Calculated properties

InBiO4 (Cmmm) | r2SCAN | net moment 0.0 μB/atom
ReTi2B2 (P4/mbm) | r2SCAN | shear modulus 203.2 GPa | Young's modulus 485 GPa
SnGaNi (F-43m) | r2SCAN | shear modulus 45 GPa | Young's modulus 118 GPa
Hf2N2S (P-3m1) | r2SCAN | density 9.73 g/cm³ | energy above competing phases 15 meV/atom | cohesive energy 7.03 eV/atom